First-principles data

With HSE06 hybrid DFT, we obtain for F on O's site next to F on O's site in α-quartz GeO2 [P3121] (charge -1, spin 1/2, about C1 symmetry, nucleus: O with 2 Ge at 1.72 to 1.81 Å, 3.96 Å from the atom with the most spin) (remark: this charge is never the stable one) a ¹⁷O HFC principal value Aii (lowest in magnitude) of -89.5 MHz, an intermediate-magnitude principal value of the ¹⁷O hyperfine tensor of -89.7 MHz, a ¹⁷O principal hyperfine coupling constant (largest in magnitude) of -115 MHz and a core-polarization contribution to the ¹⁷O isotropic hyperfine coupling constant of 5.13 MHz.
With HSE06 hybrid DFT, we obtain for a tungsten–magnesium defect pair (W_Hf–Mg_Hf) in ordered Hf₀.₅Zr₀.₅O₂ [Pc] (polar orthorhombic phase, Hf and Zr in alternate (001) planes, charge -1, spin 1/2, about C1 symmetry, nucleus: O with 2 Zr at 2.13 to 2.22 Å, 1 W at 2.15 Å and 1 Mg at 2.16 Å, 2.15 Å from the atom with the most spin) a ¹⁷O HFC principal value Aii (lowest in magnitude) of 2.71 MHz, an intermediate-magnitude principal value of the ¹⁷O hyperfine tensor of 4.36 MHz, a ¹⁷O principal hyperfine coupling constant (largest in magnitude) of -9.63 MHz and a core-polarization contribution to the ¹⁷O isotropic hyperfine coupling constant of 2.17 MHz.
With HSE06 hybrid DFT, we obtain for a zirconium–lanthanum defect pair (Zr_Hf–La_Hf) in ferroelectric orthorhombic HfO₂ (charge 0, spin 1/2, about C1 symmetry, nucleus: O with 1 O at 2.08 Å and 4 Hf at 2.19 to 2.32 Å, 2.08 Å from the atom with the most spin) (remark: a lower, rearranged state exists; the electron may be partly the host's own) a ¹⁷O HFC principal value Aii (lowest in magnitude) of -6.10 MHz, an intermediate-magnitude principal value of the ¹⁷O hyperfine tensor of -6.50 MHz, a ¹⁷O principal hyperfine coupling constant (largest in magnitude) of -200 MHz and a core-polarization contribution to the ¹⁷O isotropic hyperfine coupling constant of 55.3 MHz.
With HSE06 hybrid DFT, we obtain for a silicon–oxygen defect pair (Si_B–O_N) in hexagonal BN (at the measured lattice, charge -1, spin 1/2, about C1 symmetry, nucleus: O with 2 B at 1.39 to 1.40 Å, part of the defect, 2.37 Å from the atom with the most spin) (remark: this charge is never the stable one) a ¹⁷O HFC principal value Aii (lowest in magnitude) of -70.7 MHz, an intermediate-magnitude principal value of the ¹⁷O hyperfine tensor of -70.8 MHz, a ¹⁷O principal hyperfine coupling constant (largest in magnitude) of -99.0 MHz and a core-polarization contribution to the ¹⁷O isotropic hyperfine coupling constant of 6.17 MHz.
With HSE06 hybrid DFT, we obtain for a sulfur–germanium defect pair (S_O–Ge_Si) in alpha-quartz SiO₂ [P3₂21] (charge +1, spin 1/2, about C1 symmetry, nucleus: O with 1 Si at 1.63 Å and 1 Ge at 1.72 Å, 3.0 Å from the atom with the most spin) a ¹⁷O HFC principal value Aii (lowest in magnitude) of -0.70 MHz, an intermediate-magnitude principal value of the ¹⁷O hyperfine tensor of -1.05 MHz, a ¹⁷O principal hyperfine coupling constant (largest in magnitude) of -14.1 MHz and a core-polarization contribution to the ¹⁷O isotropic hyperfine coupling constant of 3.27 MHz.
With HSE06 hybrid DFT, we obtain for Ti on Hf's site next to interstitial H in HfSiO4 [I41/amd] (charge 0, spin 1/2, about C1 symmetry, nucleus: O with 1 Si at 1.62 Å, 1 Ti at 2.14 Å and 1 Hf at 2.23 Å, 2.14 Å from the atom with the most spin) a ¹⁷O HFC principal value Aii (lowest in magnitude) of 0.48 MHz, an intermediate-magnitude principal value of the ¹⁷O hyperfine tensor of 5.32 MHz, a ¹⁷O principal hyperfine coupling constant (largest in magnitude) of 6.12 MHz and a core-polarization contribution to the ¹⁷O isotropic hyperfine coupling constant of 0.66 MHz.
Calculations on Ga on Zr's site next to La on Zr's site in monoclinic ZrO2 [P21/c] (charge -1, spin 1/2, about C1 symmetry, nucleus: O with 3 Zr at 2.06 to 2.14 Å, 2.71 Å from the atom with the most spin) with HSE06 hybrid DFT (remark: this charge is never the stable one) yield a ¹⁷O HFC principal value Aii (lowest in magnitude) of -1.32 MHz, an intermediate-magnitude principal value of the ¹⁷O hyperfine tensor of -1.45 MHz, a ¹⁷O principal hyperfine coupling constant (largest in magnitude) of -11.4 MHz and a core-polarization contribution to the ¹⁷O isotropic hyperfine coupling constant of 2.63 MHz.
Calculations on Y on Al's site next to Y on Al's site in alpha-Al2O3 [R-3c] (charge +2, spin 1, about C1 symmetry, nucleus: O with 3 Al at 1.87 to 2.02 Å, with the most spin) with HSE06 hybrid DFT yield a ¹⁷O HFC principal value Aii (lowest in magnitude) of 32.1 MHz, an intermediate-magnitude principal value of the ¹⁷O hyperfine tensor of 32.2 MHz, a ¹⁷O principal hyperfine coupling constant (largest in magnitude) of -132 MHz and a core-polarization contribution to the ¹⁷O isotropic hyperfine coupling constant of 46.1 MHz.
Calculations on a titanium–boron defect pair (Ti_Mg–B_Mg) in MgO [Fm3̄m] (charge -1, spin 1, about Cs symmetry, nucleus: O with 4 Mg at 1.89 to 2.09 Å and 1 Ti at 2.08 Å, 2.08 Å from the atom with the most spin) with HSE06 hybrid DFT yield a ¹⁷O HFC principal value Aii (lowest in magnitude) of 8.80 MHz, an intermediate-magnitude principal value of the ¹⁷O hyperfine tensor of 11.3 MHz, a ¹⁷O principal hyperfine coupling constant (largest in magnitude) of 14.3 MHz and a core-polarization contribution to the ¹⁷O isotropic hyperfine coupling constant of -1.13 MHz.
With HSE06 hybrid DFT, we obtain for substitutional nickel on the tin site (Ni_Sn) in tetragonal rutile SnO₂ (charge -2, spin 1, about D2h symmetry, nucleus: O with 2 Sn at 1.99 to 2.01 Å and 1 Ni at 2.09 Å, 2.09 Å from the atom with the most spin, mean of 4 alike) a ¹⁷O HFC principal value Aii (lowest in magnitude) of -18.7 MHz, an intermediate-magnitude principal value of the ¹⁷O hyperfine tensor of -18.9 MHz, a ¹⁷O principal hyperfine coupling constant (largest in magnitude) of -29.7 MHz and a core-polarization contribution to the ¹⁷O isotropic hyperfine coupling constant of 1.98 MHz.
With HSE06 hybrid DFT, we obtain for substitutional osmium on the titanium site (Os_Ti) in antiferrodistortive SrTiO₃ (charge +2, spin 1, about C1 symmetry, nucleus: O with 1 Os at 1.87 Å, 1 Ti at 2.15 Å and 2 Sr at 2.72 to 2.73 Å, 1.87 Å from the atom with the most spin, mean of 2 alike) (remark: some of the distortion may be the host's own) a ¹⁷O HFC principal value Aii (lowest in magnitude) of 4.85 MHz, an intermediate-magnitude principal value of the ¹⁷O hyperfine tensor of 8.06 MHz, a ¹⁷O principal hyperfine coupling constant (largest in magnitude) of -22.4 MHz and a core-polarization contribution to the ¹⁷O isotropic hyperfine coupling constant of 6.07 MHz.
Calculations on a nitrogen–fluorine defect pair (N_O–F_O) in ZrSiO₄ [I4₁/amd] (charge +1, spin 1/2, about Cs symmetry, nucleus: O with 1 Si at 1.62 Å and 2 Zr at 2.13 to 2.28 Å, 2.85 Å from the atom with the most spin, mean of 2 alike) with HSE06 hybrid DFT yield a ¹⁷O HFC principal value Aii (lowest in magnitude) of 0.30 MHz, an intermediate-magnitude principal value of the ¹⁷O hyperfine tensor of 0.42 MHz, a ¹⁷O principal hyperfine coupling constant (largest in magnitude) of -6.87 MHz and a core-polarization contribution to the ¹⁷O isotropic hyperfine coupling constant of 1.72 MHz.
Calculations on a nitrogen–nitrogen defect pair (N_O–N_O) in hexagonal La₂O₃ [P3̄m1] (charge +2, spin 1, on the O site with 6 La at a mean 2.73 Å and the O site with 4 La at a mean 2.39 Å, about Cs symmetry, nucleus: O with 6 La at 2.61 to 2.88 Å, 4.11 Å from the atom with the most spin, mean of 2 alike) with HSE06 hybrid DFT yield a ¹⁷O HFC principal value Aii (lowest in magnitude) of -0.15 MHz, an intermediate-magnitude principal value of the ¹⁷O hyperfine tensor of -0.28 MHz, a ¹⁷O principal hyperfine coupling constant (largest in magnitude) of -2.18 MHz and a core-polarization contribution to the ¹⁷O isotropic hyperfine coupling constant of 0.41 MHz.
With HSE06 hybrid DFT, we obtain for an oxygen–zirconium defect pair (Oᵢ–Zr_Ga) in β-Ga₂O₃ (charge 0, spin 1/2, on the Ga site with 6 O at a mean 2.00 Å, about C1 symmetry, nucleus: O with 3 Ga at 1.84 to 1.94 Å, 2.19 Å from the atom with the most spin) (remark: this charge is never the stable one) a ¹⁷O HFC principal value Aii (lowest in magnitude) of -22.5 MHz, an intermediate-magnitude principal value of the ¹⁷O hyperfine tensor of -23.1 MHz, a ¹⁷O principal hyperfine coupling constant (largest in magnitude) of -91.0 MHz and a core-polarization contribution to the ¹⁷O isotropic hyperfine coupling constant of 18.9 MHz.
Calculations on a magnesium–silver defect pair (Mg_Zn–Ag_Zn) in wurtzite ZnO [P6₃mc] (charge 0, spin 1/2, about C1 symmetry, nucleus: O with 3 Zn at 1.95 to 1.96 Å and 1 Ag at 2.23 Å, 2.23 Å from the atom with the most spin) with HSE06 hybrid DFT yield a ¹⁷O HFC principal value Aii (lowest in magnitude) of -7.76 MHz, an intermediate-magnitude principal value of the ¹⁷O hyperfine tensor of -7.81 MHz, a ¹⁷O principal hyperfine coupling constant (largest in magnitude) of -74.1 MHz and a core-polarization contribution to the ¹⁷O isotropic hyperfine coupling constant of 18.8 MHz.